At the r2SCAN+rVV10 with HSE06 band edges level, a ThO₂ (110)/BaSrTi₂O₆ (100) [perovskite (110)] stack shows a valence band step from BaSrTi₂O₆ to ThO₂ of -0.04 eV and a conduction band step from BaSrTi₂O₆ to ThO₂ of 2.68 eV. According to HSE06, a ZnSnP₂ (110)/CuGaSe₂ (110) stack (remark: not checked against measurements) has a valence band step from CuGaSe₂ to ZnSnP₂ of -0.03 eV and a conduction band step from CuGaSe₂ to ZnSnP₂ of 0.31 eV. At the r2SCAN level, 4H-SiC (0001̄) contacted by ZrAs shows an interfacial energy of 2.03 J m-2. At the r2SCAN+rVV10 level, Ti₃AlC (100) on top of ZnSe (110) shows a shortest distance across the interface of 2.22 Å and an interface dipole barrier of 0.43 eV. According to r2SCAN+rVV10, Cu (110) on top of MgNb₂O₆ (010) has a shortest distance across the interface of 1.93 Å and an interface dipole barrier of 0.12 eV. According to r2SCAN, Sc_Ni substitutional defect at the interface between NiGe(101) and Ge(111) (1.79×10¹⁴ atoms/cm²) (remark: another sort of site lies lower; a nearly equal site gives another shift; the Fermi level reaches a band edge; a lone dopant may differ; an idealized interface; this method failed its lab check) has an electron barrier height of 0.34 eV and a p-type Schottky barrier height of 0.02 eV. At the a dielectric-dependent hybrid+SOC level, a β-(Al₀.₇₅In₀.₂₅)₂O₃/β-(Al₀.₁₂₅Ga₀.₈₇₅)₂O₃ heterostructure grown on β-Ga₂O₃(010) shows a conduction band step from β-(Al0.75In0.25)2O3 to β-(Al0.125Ga0.875)2O3 of -0.580 eV, a calculated E_g(β-(Al0.75In0.25)2O3) of 6.079 eV and a calculated E_g(β-(Al0.125Ga0.875)2O3) of 5.240 eV. At the r2SCAN level, Ti-site Zr at the interface of TiSi₂(311) (C54 structure) with silicon (111) (1.3×10¹⁴ atoms/cm²) (remark: the contact is strongly strained; an idealized interface; this method failed its lab check) shows an interstitial energy in the silicon interior with respect to the main interface site of 3.92 eV, a total-energy difference for the dopant on an Ti site in the first atomic plane of C54-phase TiSi₂, referenced to the main interface site of 0.00 eV, a substitutional impurity energy on the Ti site in the second atomic layer of C54-TiSi₂, relative to the main interface site of 0.12 eV and an energy difference between X_Ti in bulk TiSi₂ (C54) and the impurity at the main interface site (bulk minus interface) of 0.22 eV. At the r2SCAN+rVV10 level, NbIr (101) on top of Ca₄Bi₂O (001) shows a shortest distance across the interface of 2.86 Å and an interface dipole barrier of 0.93 eV. At the r2SCAN with HSE06 band edges level, β-Ga₂O₃ (010) contacted by PdH (remark: this method failed its lab check) shows an n-type Schottky barrier of 1.37 eV and a p-type Schottky barrier of 2.81 eV. According to r2SCAN+rVV10, SiC₂N₄ (110) on top of Sb₂S₃ (100) has a separation work of 0.35 J m-2, a shortest distance across the interface of 2.10 Å and an interface dipole barrier of 0.02 eV. At the r2SCAN+rVV10 level, Ti₂N (111) with an Au (111) overlayer shows an interlayer distance at the interface of 2.31 Å.